Q: What does RPBE on rescaled r2SCAN geometries give for Ar trapped at a vacancy of Ir in IrO2 [P42/mnm] (Ar next to 6 O) (remark: not checked against measurements)?
A: The Eb of interstitial Ar to the vacancy (no ZPE, Eb > 0 for attraction) is 4.17 eV and the trapping energy of interstitial argon at the vacancy (positive if trapping is favourable, including r2SCAN zero-point energy) is 4.18 eV.

Task: estimate the r²SCAN result for the V_Si–Ar complex in RhSi [Pnma] (Ar coordination: 6 Rh + 4 Si) (remark: not checked against measurements; the small cell strains the interstitial, raising its energy).
Answer: Eb of interstitial Ar to the vacancy (no ZPE, Eb > 0 for attraction) 4.76 eV and interstitial Ar–vacancy binding energy including zero-point energy (positive = attractive) 4.77 eV